First-principles data

Task: estimate the r²SCAN+D3(BJ)-ATM result for the (11-20) surface plane of hexagonal KCaCO3F (P-6m2) (film 12.9 angstroms in thickness).
Answer: electron affinity 1.3 eV

Q: What does GGA-PBE give for the (100) surface of YScPb (I4/mmm) (4.5 Å film)?
A: The work function is 3.3 eV.

As measured, bulk CsCl (Pm-3m) has a band gap of 8.3 eV.
Task: estimate the HSE result for the (110) surface plane of alpha-caesium chloride (film 11.2 angstroms in thickness).
Answer: theoretical band gap 5.4 eV

Task: estimate the vdW-DF result for trigonal NbWS3Se (P3m1).
Answer: density of states within about 0.4 eV of the Fermi level 0.381 states/eV per atom